Computed values

monoclinic CuO₈P₂Sr₂ in C2/m, #12, As substitutional on P (AsP), 1-in-4 replacement; DFT-PBEsol (remark: not the ground state; doubtful); total spin magnetic moment of the cell: 2 μ_B; largest local magnetic moment (spin contribution): 0.621 μ_B
wolframite-type InO₄V, P substitutional on O (P_O) (2-fold site), 12.5% P-doped; MN15-L; total spin magnetic moment of the cell: 1 μ_B; largest local magnetic moment (spin contribution): 1.050 μ_B